DFT results

- orthorhombic FeNi₂P (Pnma): DFT (r2SCAN) (ρλ)_max (worst transport axis) 28.9 ×10⁻¹⁶ Ω m², charge-current spin polarization Pj 64 %
- orthorhombic NbFeRuPt (Pmmm): DFT (r2SCAN) (ρλ)_max (worst transport axis) 12.5 ×10⁻¹⁶ Ω m², charge-current spin polarization Pj -46 %
- tetragonal Mg₂PtBi (P4/mmm): DFT (r2SCAN) (ρλ)_max (worst transport axis) 13.0 ×10⁻¹⁶ Ω m²
- Ag7MgF12 (R-3): DFT (r2SCAN) (ρλ)_max (worst transport axis) 112 ×10⁻¹⁶ Ω m², charge-current spin polarization Pj -100 %